Within r2SCAN+rVV10, Pt(111) (Fm-3m) grown on Bi2O3(010) (P2_1/c) (remark: this method failed a lab check: work of separation) is found to have an interfacial work of separation of 1.03 J/m².